Simulation summary

Formula & Method & Remark & Result \\
\hline
single Ca atom on free-standing graphene with an N-doped divacancy (4 rim C atoms replaced by N) & rev-vdW-DF2 on r2SCAN+rVV10 geometries & not checked against measurements; leaving the opening costs more & activation energy for penetration of the sheet from the site where it lands 2.06 eV \\
one Sc atom on defect-free freestanding single-layer 1H-MoSe₂ & r2SCAN+rVV10 & not checked against measurements; a trap on the path costs more to leave; assumes that the spin changes freely & activation energy for penetration of the sheet from the site where it lands 1.16 eV \\
Nb single atom on defective free-standing 1H-WS₂ monolayer with a four-atom vacancy (1 W + 3 neighbouring S) cut from the upper side & RPBE on r2SCAN+rVV10 geometries & not checked against measurements; leaving the opening costs more & activation energy for passing through the sheet from below, starting from the landing site 0.85 eV \\
Al adatom on free-standing graphene with a divacancy & rev-vdW-DF2 on r2SCAN+rVV10 geometries & not checked against measurements; a trap on the path costs more to leave; leaving the opening costs more & activation energy for penetration of the sheet from the site where it lands 0.44 eV \\
one Se atom on free-standing monolayer h-BN with a divacancy & HSE06-D3(BJ) on r2SCAN+rVV10 geometries & r2SCAN+rVV10 missed the one such barrier measured; bonds of the sheet break open; only between two bound sites, not for getting free; leaving the opening costs more; partly strain, at r2SCAN+rVV10's lattice constant & barrier to cross the sheet from the site where it first adsorbs 0.37 eV \\
one Ti atom on defect-free freestanding single-layer 1T-ZrS₂ & RPBE on r2SCAN+rVV10 geometries & not checked against measurements; assumes that the spin changes freely & activation energy for penetration of the sheet from the site where it lands 2.48 eV \\
lone copper adatom on suspended monolayer 1H-WSe₂ with a tungsten monovacancy & rev-vdW-DF2 on r2SCAN+rVV10 geometries & not checked against measurements; assumes that the spin changes freely; leaving the opening costs more & through-sheet diffusion barrier from above, starting at the landing site 0.17 eV; activation energy for passing through the sheet from below, starting from the landing site 0.17 eV \\
one Ag atom on free-standing pristine graphene & RPBE on r2SCAN+rVV10 geometries & not checked against measurements & activation energy for penetration of the sheet from the site where it lands 10.78 eV \\